compound	case	functional	remark	result
dried a-SiO2 slab with a free OH coverage of 1.4 nm⁻² and strained Si exposed at the surface	C atom (in C2H6N; bonded to 3 H and N; one of 2 alike) of reacted SiH(NMe2)3 (split into C4H13N2Si (on O) and C2H6N (on Si)), at a coverage of 0.69/nm²	HSE06 ΔSCF on r2SCAN+rVV10 geometries	not checked against measurements; one small patch, and a learned potential made the glass; the surface is metastable, as it has a lower form; other products may be lower	core-level C 1s binding-energy shift (relative to C bonded to 3 H and N in gaseous SiH(NMe2)3) 0.46 eV
hydroxyl-covered monoclinic HfO2(-111) with OH densities of 2.3 nm⁻² (terminal) and 2.3 nm⁻² (bridging)	C atom (bonded to 3 H and C; one of 3 alike) of intact adsorbed tBuCOOH, at a coverage of 0.76/nm²	HSE06 ΔSCF on r2SCAN+rVV10 geometries	not checked against measurements; at best metastable, as a reacted form is lower	core-level C 1s binding-energy shift (relative to C bonded to 3 H and C in gaseous tBuCOOH) -0.73 eV
Ru(0001), with a quarter layer of O in hcp hollows (2×2)	C atom (bonded to H and 2 N) of intact adsorbed imidazole, coverage 0.99 per nm²	PBEsol ΔSCF on r2SCAN+rVV10 geometries	not checked against measurements	core-level C 1s binding-energy shift (relative to C bonded to H and 2 N in gaseous imidazole, after adding the adsorbate-free surface's work function) -0.68 eV
Si(100)-(2×1), with one H on each dimer atom	C atom (in C5H3F6O2; bonded to H and 2 C) of reacted hexafluoroacetylacetone (enol) (turned into C5H3F6O2 (with H from the slab, on Si)), coverage 0.85 per nm²	PBEsol ΔSCF on r2SCAN+rVV10 geometries	not checked against measurements; other products may be lower	core-level C 1s binding-energy shift (relative to C bonded to H and 2 C in gaseous Hhfac) -2.34 eV
hydroxylated α-Al2O3(0001) (15.3 bridging OH/nm²)	C atom (bonded to 3 H and Ga) of intact adsorbed GaMe, at a coverage of 0.73/nm²	r2SCAN ΔSCF on r2SCAN+rVV10 geometries	not checked against measurements	core-level C 1s binding-energy shift (relative to C bonded to 3 H and Ga in gaseous GaMe) -1.54 eV; initial-state part of the C 1s shift (relative to C bonded to 3 H and Ga in gaseous GaMe) -0.45 eV; final-state (screening) part of the C 1s shift (relative to C bonded to 3 H and Ga in gaseous GaMe) -1.09 eV